Computed values

| compound | space group | case | functional | remark | ¹⁷O hyperfine coupling (Axx + Ayy + Azz)/3 [MHz] | electron–nuclear dipolar coupling constant T for ¹⁷O (A∥ = A_iso + 2T) [MHz] | quadrupolar coupling constant χ of oxygen-17 [MHz] | spin-up minus spin-down electron count in the atom's Voronoi cell [electrons] |
|---|---|---|---|---|---|---|---|---|
| Si2N2O | Cmc21, No. 36 | B-for-Si substitution next to a P-for-Si substitution, charge -1, spin 1/2, about C1 symmetry, nucleus: O with 1 Si at 1.63 Å and 1 P at 1.65 Å, 1.65 Å from the atom with the most spin | PBEsol on HSE06 geometries | this charge is never the stable one | -124 | -13.9 | -6.77 | 0.109 |